Calculations on N on the O site adjacent to a Li interstitial in α-quartz SiO₂ in P3₂21 (charge 0, atom: Li with 1 N at 1.93 Å, 3 O at 2.00 to 2.02 Å and 2 Si at 2.52 to 2.60 Å, part of the defect) with PBEsol ΔSCF on r²SCAN geometries (remark: such values missed their lab check, which had only other elements) yield a ΔEB(Li 1s) relative to Li_i (q = +1) of -1.93 eV. With PBEsol ΔSCF on r²SCAN geometries, we obtain for Li on Zn's site next to a vacancy of O in wurtzite ZnO in P63mc (charge -1, atom: Li with 3 O at 1.90 to 1.91 Å, part of the defect) (remark: such values missed their lab check, which had only other elements) a Li 1s BE shift referenced to the lithium-on-zinc defect with charge -1 of 0.47 eV. Calculations on Li on the Zn site adjacent to an O-site vacancy in InGaZnO₄ in P2/m (Ga and Zn ordered in rows, charge -1, on the O site with 1 Zn at 1.98 Å and 3 In at 2.15 to 2.17 Å, atom: Li with 4 O at 1.92 to 2.05 Å, part of the defect) with r²SCAN ΔSCF (remark: such values missed their lab check, which had only other elements) yield a Li 1s BE shift referenced to the lithium-on-zinc defect with charge -1 of 0.27 eV, an initial-state contribution to the Li 1s core-level shift relative to substitutional Li on the Zn site in charge state -1 of 0.39 eV and a final-state component of the Li 1s CLS (vs. Li_Zn with q = -1) of -0.12 eV.